DFT results

Task: estimate the GGA-PBEsol result for intermetallic CaCuZn (Imma).
Answer: longitudinal sound velocity v$_l$ (polycrystalline) 4.435 km/s, shear sound speed (polycrystalline) 2.377 km/s and θ$_D$ from elastic constants 302.4 K

Task: estimate the rMS-RPBEl result for intermetallic Mn$_3$Ir (Pm$\bar{3}$m) (remark: doubtful).
Answer: total magnetic moment per atom 0.8 μ_B/atom